Calculated properties

ordered Al0.5Ga0.5F3 (R-3), +2.25% biaxial strain in the (0001) plane, other dimensions held | PBE | strain energy 1.000 meV atom⁻¹ | average in-plane stress (σ_xx + σ_yy)/2 (tensile > 0) 1.396 GPa
Y2Sc4AlN7 (Imm2), +3% uniaxial strain along [100] | PBE | strain energy 10.99 meV atom⁻¹ | σ_uniaxial (tensile > 0) 9.564 GPa
BaCuRuAs2 (I-4m2), +1.5% biaxial strain in the (001) plane, other dimensions held | r²SCAN (remark: doubtful) | strain energy 4.624 meV atom⁻¹
Na5NiSO2 (P4/mmm), -1% biaxial strain in the (100) plane | MACE-MPA-0 (machine-learned potential) | strain energy 1.007 meV atom⁻¹ | average in-plane stress (σ_xx + σ_yy)/2 (tensile > 0) -0.839 GPa
ordered Si0.5Ge2.5N4 (Pm), +2.25% shear strain between [010] and [001] | PBE | strain energy 1.412 meV atom⁻¹ | τ 1.561 GPa
Sr7CaTi8O24 (Pm-3m), -0.5% biaxial strain in the (111) plane | PBE | strain energy 0.777 meV atom⁻¹ | average in-plane stress (σ_xx + σ_yy)/2 (tensile > 0) -1.779 GPa
ThPt2Ge2 (P4/nmm), +2% biaxial strain in the (001) plane, other dimensions held | PET-OMat-S (machine-learned potential) | strain energy 13.41 meV atom⁻¹ | average in-plane stress (σ_xx + σ_yy)/2 (tensile > 0) 5.244 GPa
TiMo3Al2C2 (P3m1), +2% uniaxial strain along [0001] | PBEsol | strain energy 4.292 meV atom⁻¹ | σ_uniaxial (tensile > 0) 5.231 GPa
MgGeO3 (Cm), +1% uniaxial strain along [100] | rigid-ion Morse (force field) | strain energy 0.437 meV atom⁻¹ | σ_uniaxial (tensile > 0) 1.281 GPa
Bi4AsO4Br (C2/m), -3% uniaxial strain along [100] | PBE | strain energy 5.158 meV atom⁻¹ | σ_uniaxial (tensile > 0) -2.680 GPa
Si2N2O (Cmc21), +2.4% biaxial strain in the (001) plane, other dimensions held | PET-OMat-S (machine-learned potential) | strain energy 15.68 meV atom⁻¹ | average in-plane stress (σ_xx + σ_yy)/2 (tensile > 0) 8.739 GPa
In2Ga2PSb3 (Amm2), +1.6% biaxial strain in the (001) plane | PBE | strain energy 3.155 meV atom⁻¹ | average in-plane stress (σ_xx + σ_yy)/2 (tensile > 0) 0.978 GPa
Hf4WC5 (R-3m), +2.4% uniaxial strain along [0001], other dimensions held | PET-MAD-S 1.6 (machine-learned potential) | strain energy 8.849 meV atom⁻¹ | σ_uniaxial (tensile > 0) 9.819 GPa
PtTe2, sheet, +4% biaxial strain in its plane | optB88-vdW | strain energy 36.62 meV atom⁻¹ | mean in-plane stress (σ_xx + σ_yy)/2 (negative in compression) 2.915 N/m
HgO (P3221), +1.5% uniaxial strain along [1-100] | PBEsol+D3(BJ)-ATM | strain energy 0.451 meV atom⁻¹ | σ_uniaxial (tensile > 0) 0.596 GPa
Ba2TiSnO6 (Fm-3m), +1.6% biaxial strain in the (001) plane | PBE | strain energy 6.135 meV atom⁻¹ | average in-plane stress (σ_xx + σ_yy)/2 (tensile > 0) 4.240 GPa
InGa4Al3N8 (Cm), +3% uniaxial strain along [001], other dimensions held | SevenNet-0 (machine-learned potential) | strain energy 9.954 meV atom⁻¹ | σ_uniaxial (tensile > 0) 8.871 GPa
zincblende CdTe (F-43m), +2.4% biaxial strain in the (001) plane, other dimensions held | PET-OMAD-S (machine-learned potential) | strain energy 10.16 meV atom⁻¹ | average in-plane stress (σ_xx + σ_yy)/2 (tensile > 0) 1.851 GPa
ScCdInO4 (Imma), -1.5% uniaxial strain along [100] | PBE | strain energy 1.575 meV atom⁻¹ | σ_uniaxial (tensile > 0) -2.267 GPa
HfMoN2 (Imm2), -1.5% uniaxial strain along [100], other dimensions held | PET-OMat-S (machine-learned potential) | strain energy 3.421 meV atom⁻¹ | σ_uniaxial (tensile > 0) -6.610 GPa
K4ZnAsP (R3m), +3% uniaxial strain along [11-20] | r²SCAN | strain energy 2.537 meV atom⁻¹ | σ_uniaxial (tensile > 0) 0.798 GPa
bromellite (BeO), +3% uniaxial strain along [11-20] | MACE-MPA-0 (machine-learned potential) | strain energy 6.144 meV atom⁻¹ | σ_uniaxial (tensile > 0) 9.075 GPa
WMoN2 (Pnnm), +1.6% biaxial strain in the (001) plane, other dimensions held | PET-OMat-S (machine-learned potential) | strain energy 13.38 meV atom⁻¹ | average in-plane stress (σ_xx + σ_yy)/2 (tensile > 0) 12.78 GPa
Ni6GeSi5 (Pmm2), -2.4% biaxial strain in the (001) plane | GFN1-xTB (tight binding) (remark: doubtful: it relaxed to a cell whose proportions differ from the given one's by over 8%) | strain energy 5.600 meV atom⁻¹ | average in-plane stress (σ_xx + σ_yy)/2 (tensile > 0) -3.143 GPa